DFT results

- Ba2O16Zr7 (R-3): r2SCAN G-modulus 86 GPa, Young's modulus (Y) 224 GPa
- Fe3Ge2Rh3 (Pmmm): r2SCAN G-modulus 63 GPa, Young's modulus (Y) 171 GPa
- Ba2LiNa6 (C2/m): r2SCAN+rVV10 G-modulus 4 GPa, Young's modulus (Y) 10 GPa
- skutterudite Co2Ge3Se3: r2SCAN G-modulus 80 GPa, Young's modulus (Y) 191 GPa
- AgAu3S2 (R-3m): r2SCAN G-modulus 4 GPa, Young's modulus (Y) 12 GPa
- brownmillerite Ca2GaMnO5 (Ima2): r2SCAN G-modulus 62 GPa, Young's modulus (Y) 162 GPa
- GeTe3Zr (C2/m): r2SCAN+rVV10 G-modulus 14 GPa, Young's modulus (Y) 37 GPa
- C3TaZr2 (I4/mmm): PBEsol G-modulus 200 GPa, Young's modulus (Y) 481 GPa
- BiAl2S4 (P4/nnc): r2SCAN G-modulus 21 GPa, Young's modulus (Y) 50 GPa
- As6Nd2Pd21 (Fm-3m): r2SCAN G-modulus 34 GPa, Young's modulus (Y) 94 GPa
- Ti2Si (I4/mcm): r2SCAN G-modulus 109 GPa, Young's modulus (Y) 264 GPa
- AsCoNi (Amm2): r2SCAN G-modulus 52 GPa, Young's modulus (Y) 141 GPa
- Ca3Ga3N5 (P-1): PBEsol G-modulus 48 GPa, Young's modulus (Y) 125 GPa
- CoRu5Sc6 (Immm): r2SCAN G-modulus 57 GPa, Young's modulus (Y) 150 GPa
- Cu8Ga7O16Sb (P1): r2SCAN G-modulus 30 GPa, Young's modulus (Y) 81 GPa
- Nb5Ge3B (P63/mcm): r2SCAN G-modulus 120 GPa, Young's modulus (Y) 301 GPa
- IrMn2 (Cmcm): r2SCAN G-modulus 101 GPa, Young's modulus (Y) 250 GPa
- BiPd2Te (P-6m2): r2SCAN+rVV10 G-modulus 28 GPa, Young's modulus (Y) 77 GPa
- In2O9Te3 (Pnma): r2SCAN G-modulus 33 GPa, Young's modulus (Y) 84 GPa
- BiClO2Pb (Cmcm): r2SCAN+rVV10 G-modulus 26 GPa, Young's modulus (Y) 68 GPa
- laitakarite (Bi4Se3): r2SCAN+D4 G-modulus 19 GPa, Young's modulus (Y) 47 GPa
- Mo7O56P16W (P-1): r2SCAN+U G-modulus 47 GPa, Young's modulus (Y) 112 GPa
- Al2O5Sn (Cmcm): r2SCAN+rVV10 G-modulus 87 GPa, Young's modulus (Y) 226 GPa
- Cu3Ga2Sr (Cmcm): r2SCAN G-modulus 35 GPa, Young's modulus (Y) 91 GPa
- ilmenite-type MnO3Zn: r2SCAN+rVV10 G-modulus 67 GPa, Young's modulus (Y) 182 GPa
- half-Heusler NiSbTb: r2SCAN G-modulus 62 GPa, Young's modulus (Y) 153 GPa
- elpasolite F6FeKRb2: r2SCAN+U G-modulus 18 GPa, Young's modulus (Y) 47 GPa
- HfO4Sn (Cmmm): r2SCAN G-modulus 104 GPa, Young's modulus (Y) 268 GPa
- Cd3InSbTe3 (R3m): r2SCAN+rVV10 G-modulus 15 GPa, Young's modulus (Y) 40 GPa
- Ag7F48InK24 (P-1): r2SCAN G-modulus 15 GPa, Young's modulus (Y) 40 GPa
- Br5NORb2Ru (Pnma): r2SCAN+rVV10 G-modulus 8 GPa, Young's modulus (Y) 20 GPa
- CsNa2PS4 (I-42m): r2SCAN G-modulus 10 GPa, Young's modulus (Y) 27 GPa